[r2SCAN+rVV10] CsCuIn2Br8 (space group R-3, #148): average Bader charge of Cs = 0.87 e, average Bader charge of Cu = 0.63 e, average Bader charge of In = 1.42 e, average Bader charge of Br = -0.54 e
[r2SCAN+U] Y3UO7 (space group Cmcm): average Bader charge of Y = 2.26 e, average Bader charge of U = 2.78 e, average Bader charge of O = -1.37 e